- TiNbCo4 [F-43m]: SCAN density of states N(E) averaged over approximately E$_{F}$ ± 0.4 eV 1.289 states/eV per atom
- GaFeLuO$_{4}$ [#160], neutral Fe-on-Lu antisite (Fe$_{Lu}$), 28-atom cell: PBEsol (remark: doubtful) density of states N(E) averaged over approximately E$_{F}$ ± 0.4 eV 0.433 states/eV per atom, spin polarisation near the Fermi level -98.19 %
- Ga$_{2}$IrLi [#225], Sn dopant on a Ga site (Sn$_{Ga}$), 1 in 16: LDA density of states N(E) averaged over approximately E$_{F}$ ± 0.4 eV 0.389 states/eV per atom
- LaMg$_{7}$ [#123], under +2% of biaxial strain in the (001) plane: PBEsol density of states N(E) averaged over approximately E$_{F}$ ± 0.4 eV 0.536 states/eV per atom